crystal, symmetry, theory, result
Zr2Cu2In, P42/mnm, r2SCAN, average atomic basin volume of zirconium from Bader analysis 15.5 Å³; average atomic basin volume of copper from Bader analysis 17.3 Å³; average atomic basin volume of indium from Bader analysis 23.5 Å³
HfFeZn₂, Cmcm, r2SCAN, hafnium 5d occupation number per atom 3.5; mean energy of the filled hafnium 5d states measured from the Fermi level -2.07 eV; iron 3d occupation number per atom 6.8; mean energy of the filled iron 3d states measured from the Fermi level -2.47 eV; zinc 3d occupation number per atom 9.9; mean energy of the filled zinc 3d states measured from the Fermi level -7.38 eV
MoMnCo₆, Pmm2, r2SCAN, Mo 4d projected DOS at the Fermi level (states/eV per Mo atom) 0.69; Mn 3d projected DOS at the Fermi level (states/eV per Mn atom) 0.49; Co 3d projected DOS at the Fermi level (states/eV per Co atom) 0.77
NbRhPtZn, I4̄m2, r2SCAN, niobium 4d occupation number per atom 4.3; mean energy of the filled niobium 4d states measured from the Fermi level -3.41 eV; rhodium 4d occupation number per atom 8.4; mean energy of the filled rhodium 4d states measured from the Fermi level -3.18 eV; platinum 5d occupation number per atom 8.9; mean energy of the filled platinum 5d states measured from the Fermi level -4.42 eV